1. ScS in P63/mmc: r2SCAN+rVV10 second-order elastic constant C13 77.66 GPa, second-order elastic constant C33 212.4 GPa, second-order elastic constant C44 90.33 GPa, isotropic Poisson ratio (VRH) 0.231, longitudinal sound velocity vl (polycrystalline) 7.523 km s⁻¹, polycrystalline shear wave velocity 4.450 km s⁻¹
2. Li3SbO4 in I4/mmm: vdW-DF2 second-order elastic constant C13 43.48 GPa, second-order elastic constant C33 76.62 GPa, second-order elastic constant C44 78.63 GPa, isotropic Poisson ratio (VRH) 0.170, longitudinal sound velocity vl (polycrystalline) 6.285 km s⁻¹, polycrystalline shear wave velocity 3.962 km s⁻¹
3. BeMg3S4 in #121, same cell size and shape as BeCd3S4: DFT-PBEsol second-order elastic constant C13 41.03 GPa, second-order elastic constant C33 70.91 GPa, second-order elastic constant C44 34.66 GPa, isotropic Poisson ratio (VRH) 0.288, longitudinal sound velocity vl (polycrystalline) 6.479 km s⁻¹, polycrystalline shear wave velocity 3.533 km s⁻¹
4. HfNbPbTi in #99: DFT-PBEsol second-order elastic constant C13 90.30 GPa, second-order elastic constant C33 164.8 GPa, second-order elastic constant C44 68.80 GPa, isotropic Poisson ratio (VRH) 0.311, longitudinal sound velocity vl (polycrystalline) 4.135 km s⁻¹, polycrystalline shear wave velocity 2.163 km s⁻¹
5. CdN2Zr in #141: DFT-PBEsol second-order elastic constant C13 134.7 GPa, second-order elastic constant C33 189.3 GPa, second-order elastic constant C44 93.60 GPa, isotropic Poisson ratio (VRH) 0.300, longitudinal sound velocity vl (polycrystalline) 6.250 km s⁻¹, polycrystalline shear wave velocity 3.340 km s⁻¹
6. HgMgS2 in #160: DFT-PBEsol second-order elastic constant C13 40.97 GPa, second-order elastic constant C33 87.10 GPa, second-order elastic constant C44 14.20 GPa, isotropic Poisson ratio (VRH) 0.371, longitudinal sound velocity vl (polycrystalline) 4.011 km s⁻¹, polycrystalline shear wave velocity 1.815 km s⁻¹
7. Ni2Al in I4/mmm: DFT-PBEsol second-order elastic constant C13 178.1 GPa, second-order elastic constant C33 215.2 GPa, second-order elastic constant C44 134.2 GPa, isotropic Poisson ratio (VRH) 0.372
8. Eu3Mg4Y in #123: DFT (r2SCAN) second-order elastic constant C13 22.25 GPa, second-order elastic constant C33 34.05 GPa, second-order elastic constant C44 29.61 GPa, max. atomic spin moment ms 7.058 μB, isotropic Poisson ratio (VRH) 0.251
9. MoN2Nb in #187: optB88-vdW second-order elastic constant C13 193.4 GPa, second-order elastic constant C33 695.6 GPa, second-order elastic constant C44 150.7 GPa, isotropic Poisson ratio (VRH) 0.263, longitudinal sound velocity vl (polycrystalline) 8.221 km s⁻¹, polycrystalline shear wave velocity 4.660 km s⁻¹
10. CoFe6Si7 in #123: DFT-PBEsol second-order elastic constant C13 177.9 GPa, second-order elastic constant C33 354.9 GPa, second-order elastic constant C44 99.41 GPa, max. atomic spin moment ms 0.514 μB, isotropic Poisson ratio (VRH) 0.314, longitudinal sound velocity vl (polycrystalline) 7.579 km s⁻¹
11. SSc2Se2 in #160: r2SCAN+rVV10 second-order elastic constant C13 13.25 GPa, second-order elastic constant C33 45.08 GPa, second-order elastic constant C44 10.53 GPa, isotropic Poisson ratio (VRH) 0.256
12. BeCdSe2 in #122: DFT-PBEsol second-order elastic constant C13 51.37 GPa, second-order elastic constant C33 79.84 GPa, second-order elastic constant C44 38.41 GPa, isotropic Poisson ratio (VRH) 0.303, longitudinal sound velocity vl (polycrystalline) 4.402 km s⁻¹, polycrystalline shear wave velocity 2.339 km s⁻¹
13. Ag2LiSbSe4 in #111: DFT-PBEsol second-order elastic constant C13 4.58 GPa, second-order elastic constant C33 18.10 GPa, second-order elastic constant C44 3.19 GPa, isotropic Poisson ratio (VRH) 0.319, longitudinal sound velocity vl (polycrystalline) 1.917 km s⁻¹, polycrystalline shear wave velocity 0.989 km s⁻¹
14. Rh7Ni2 in P-31m: DFT (r2SCAN) second-order elastic constant C13 131.0 GPa, second-order elastic constant C33 453.4 GPa, second-order elastic constant C44 111.2 GPa, max. atomic spin moment ms 0.934 μB, isotropic Poisson ratio (VRH) 0.272, longitudinal sound velocity vl (polycrystalline) 6.051 km s⁻¹
15. Mg3Cd2ZnS6 in P3m1: DFT (r2SCAN) second-order elastic constant C13 44.08 GPa, second-order elastic constant C33 103.4 GPa, second-order elastic constant C44 17.84 GPa, isotropic Poisson ratio (VRH) 0.352, longitudinal sound velocity vl (polycrystalline) 5.178 km s⁻¹, polycrystalline shear wave velocity 2.475 km s⁻¹
16. AuO2Sc in #166, same cell size and shape as AgScO2: PBEsol+U second-order elastic constant C13 110.4 GPa, second-order elastic constant C33 375.1 GPa, second-order elastic constant C44 22.96 GPa, isotropic Poisson ratio (VRH) 0.355, longitudinal sound velocity vl (polycrystalline) 5.017 km s⁻¹, polycrystalline shear wave velocity 2.381 km s⁻¹
17. Co3Sn4 in R-3m, on the lattice of Rh3Sn4: DFT-PBEsol second-order elastic constant C13 57.11 GPa, second-order elastic constant C33 81.86 GPa, second-order elastic constant C44 29.66 GPa, max. atomic spin moment ms 0.951 μB, isotropic Poisson ratio (VRH) 0.366, longitudinal sound velocity vl (polycrystalline) 3.330 km s⁻¹
18. Be2Cd2SSe3 in #156: DFT-PBEsol second-order elastic constant C13 41.98 GPa, second-order elastic constant C33 150.0 GPa, second-order elastic constant C44 16.12 GPa, isotropic Poisson ratio (VRH) 0.338, longitudinal sound velocity vl (polycrystalline) 4.337 km s⁻¹, polycrystalline shear wave velocity 2.147 km s⁻¹
19. NbS2H in R3m: DFT (LDA) second-order elastic constant C13 12.62 GPa, second-order elastic constant C33 51.18 GPa, second-order elastic constant C44 19.42 GPa, isotropic Poisson ratio (VRH) 0.224
20. BeNi2Si in #123: vdW-DF2 second-order elastic constant C13 136.0 GPa, second-order elastic constant C33 223.2 GPa, second-order elastic constant C44 83.65 GPa, isotropic Poisson ratio (VRH) 0.386
21. GdNSc2Zn in #123: DFT (r2SCAN) second-order elastic constant C13 38.98 GPa, second-order elastic constant C33 212.0 GPa, second-order elastic constant C44 65.37 GPa, max. atomic spin moment ms 7.036 μB, isotropic Poisson ratio (VRH) 0.232, longitudinal sound velocity vl (polycrystalline) 5.659 km s⁻¹
22. Hf2Mn3Mo in #166: DFT (r2SCAN) (remark: doubtful) second-order elastic constant C13 92.70 GPa, second-order elastic constant C33 302.6 GPa, second-order elastic constant C44 64.19 GPa, max. atomic spin moment ms 2.208 μB, isotropic Poisson ratio (VRH) 0.270, longitudinal sound velocity vl (polycrystalline) 4.843 km s⁻¹
23. Hf2Pt2GaBi in P-4m2: DFT-PBEsol second-order elastic constant C13 115.0 GPa, second-order elastic constant C33 214.9 GPa, second-order elastic constant C44 65.75 GPa, isotropic Poisson ratio (VRH) 0.323, longitudinal sound velocity vl (polycrystalline) 4.055 km s⁻¹, polycrystalline shear wave velocity 2.075 km s⁻¹
24. C2W in #166: DFT (r2SCAN) second-order elastic constant C13 265.4 GPa, second-order elastic constant C33 588.6 GPa, second-order elastic constant C44 55.98 GPa, isotropic Poisson ratio (VRH) 0.349, longitudinal sound velocity vl (polycrystalline) 6.464 km s⁻¹, polycrystalline shear wave velocity 3.110 km s⁻¹